DFT results

With DFT (PBEsol), we obtain for wurtzite GaN with Ca on 8.33% of the cation sites and Ti on 8.33% of the cation sites ((0001) film at -2% biaxial strain, one quasi-random Ga40Ca4Ti4N48 cell) (remark: not checked against measurements) a static permittivity perpendicular to c (at fixed strain) of 10.88 and a static permittivity along c (at fixed strain) of 13.76.

With DFT (r2SCAN), we obtain for Cl at the Rh(111)/TiN(001) coincidence interface (A = 1.00 nm² per solute, coincidence lattice of 16:11 surface meshes, azimuthal rotation 4.3°, TiN strained by 2.4% and -0.8%) (remark: this method missed its lab check; an idealized interface, with no sites tried inside the TiN; the host has moments that may be an artifact) a Rice-Wang change in the work of separation per solute atom (negative if embrittling) (solute on the TiN fracture surface) of -3.65 eV and a change in the work of separation per area (solute on the TiN fracture surface) of -0.58 J/m².

Calculations on an ordered monolayer of the thiol C6H6S (R-SH → RS* + ½ H2, R = phenyl) on adsorbate-free Mo(110) surface (surface density 3.58 molecules per nm², 1 in each cell) with optB88-vdW on rev-vdW-DF2 geometries (remark: not checked against measurements; noisy by about 0.05 eV) yield a work function of the uncoated surface of 4.86 eV.

With LAK on r²SCAN geometries, we obtain for an O atom (bonded to 4 In; 3.00 Å from the defect) at interstitial H (charge +1; as a hydroxyl; nearest metals In at 2.5 Å, In at 2.7 Å, In at 2.7 Å, Ga at 2.8 Å and Ga at 2.9 Å) in amorphous InGaO_x (In/Ga = 3/1) (remark: such values missed their lab check; a learned potential made the glass; includes a lasting rearrangement of the glass; the sign means little, as η is near 1) a quadrupole coupling C_Q of ¹⁷O of 2.93 MHz.

With B3LYP-D4/C-PCM, we obtain for the second transition state in the aqueous cleavage of the Si-O bond of SiF3-OAs(OH)2 (a cluster model of arsenic-doped oxide) by H3PO4 (3 further explicit waters, etchant at 1 mol/L, associative path; at this point: Si-O forms) a Si-O distance (bond to the leaving group) of 1.681 Å, a magnitude of the imaginary frequency of 63 cm-1, a Si-O distance (forming bond) of 2.693 Å and an angle between the forming bond and the bond to the leaving group of 75 degrees.

With r²SCAN + Boltzmann transport with a constant mean free path, we obtain for Sc3NiSi3 in #12 (relaxed using the r2SCAN functional, b the shortest axis and c the longest) (remark: this method missed its lab check) an apparent carrier density from the size of the mean Hall coefficient at 295 K of 1.57 ×10²² cm⁻³ and a Hall mobility at 295 K per nm of mean free path of 1.62 cm²/(V s).

With PBE0-D3(BJ), we obtain for the gas-phase reaction As(NEt2)3 → AsH(NEt2)2 + EtN=CHMe (remark: not checked against measurements) a reaction enthalpy at 298 K of 81.8 kJ/mol and a reaction entropy at 298 K and 1 bar of 205 J/(mol K).

With B2GP-PLYP-D3(BJ)//ωB97X-D3(BJ), we obtain for the gas-phase DEA reaction C6F12O + e⁻ → CF3CFC(O)CF(CF3)2 + F⁻ (parent molecule: perfluoro(2-methyl-3-pentanone)) (remark: not checked against measurements) a thermochemical threshold energy at 0 K of 1.15 eV.

With HSE06 on r²SCAN geometries, we obtain for a Zn atom (neighbours O at 1.89, 1.95, 1.95 and 2.11 Å; nearest metal Zn at 2.81 Å; 2.24 Å from the defect) at an O vacancy (charge +2; the missing O was bonded to 1 Ga and 3 Zn; nearest metals Ga at 2.1 Å, Zn at 2.2 Å, Zn at 2.2 Å, Zn at 2.2 Å and Ga at 3.0 Å) in amorphous GaZnO_x (Ga/Zn = 1/1) (remark: such values missed their lab check; a learned potential made the glass; includes a lasting rearrangement of the glass) a quadrupole coupling C_Q of ⁶⁷Zn of 28.4 MHz and a field-gradient asymmetry η of 0.46.

With DFT (r2SCAN), we obtain for amorphous gallium zinc oxide (Ga:Zn = 1:5 in atomic ratio) with interstitial oxygen (at a site where it rests at charge 0 as a peroxide ion, with O bonded to Ga at 1.93 Å, Zn at 2.03 Å, Zn at 2.18 Å, and O bonded to Zn at 2.07 Å, Ga at 2.25 Å) (remark: a learned potential made the glass; not checked against measurements, and a related check on crystals missed; one site in one model) a transition level above valence band (0/-2) of 0.27 eV.

With scalar-relativistic LDA, we obtain for an isolated neutral Fe–Mo atom pair (head-on impact, CM-frame energies, lowest electronic state obtained) (remark: not checked against measurements) a distance of closest approach (at 1000 eV) of 0.595 Å and a distance of closest approach (at 3000 eV) of 0.4153 Å.

With DFT (r2SCAN), we obtain for Hf0.5Zr0.5O2:Ge (Pca2₁, Ge on 9.38% of cation sites) (zero external stress, one Zr15Hf14Ge3O64 SQS supercell, one domain, index 1 for the long axis and 3 for the polar axis, pointing along P relative to fluorite) (remark: not checked against measurements; uncertain, as one strain is very soft) a piezoelectric constant d33 of -4.0 pm/V, a piezoelectric constant d31 of -12.8 pm/V, a piezoelectric constant d32 of -0.2 pm/V, a piezoelectric constant d15 of -20.4 pm/V and a piezoelectric constant d24 of 14.5 pm/V.

With BEEF-vdW on rev-vdW-DF2 geometries, we obtain for an ordered monolayer of the alcohol C4H10O (R-OH → RO* + H*, R = butyl, H* on a surface anion) on bare (0001)-oriented α-Al2O3 substrate (surface density 5.11 molecules per nm², 1 in each cell) (remark: this kind of calculation missed its lab check; such changes were mostly too negative) a change in work function on coating (the step in the vacuum level, with no band bending) of 1.44 eV.

With HSE06-D3(BJ)//r²SCAN+rVV10, we obtain for the reaction [C2H3O2]* + HfCp(OMe)3 → OMe* + [C2H3O2]Hf(C5H5)(OMe)2 (HfCp(OMe)3 = (cyclopentadienyl)trimethoxohafnium) at a full inhibitor layer of acetic acid (bound by AcOH + OH* → C2H3O2* + H2O; 3.4 per nm²), less one molecule per cell, on amorphous SiO2 with 4.1 OH per nm² (1.45 nm² cell) (remark: not checked against measurements; one patch of a glass that a learned potential made; the slab has a lower form) a transition-state energy (relative to the separated reactants) of 0.04 eV, an activation barrier (from the adsorbed state) of 1.08 eV, a reaction energy (from the separated reactants to the adsorbed products) of -0.80 eV and a reaction energy (from the separated reactants to the separated products) of -0.31 eV.

Calculations on the band of the O-H stretch of OH bonded to three Mg (4 modes per cell) at the reacting site before the step O-H* + SiMe3(NMe2) → O-SiMe3* + HNMe2 on hydroxylated MgO(111), with 13.1 bridging OH per nm² (0.9 nm² cell) with DFT (PBEsol) (remark: not checked against measurements) yield an infrared intensity (per cell, field normal to the surface) of 9.1 km/mol.

Calculations on the gas-phase reaction MoOF4 + Si(OOH)(OSiH3)3 → MoO(OOSi(OSiH3)3)F3 + HF (second reactant: a molecular model of a hydroperoxide; surface modeled: silica) with ωB97M-V//ωB97X-D3(BJ) (remark: not checked against measurements; another of the model's groups binds in the highest saddle, which may lie too low) yield an activation enthalpy at 298 K (from separated reactants, singlet path) of 24.2 kJ/mol.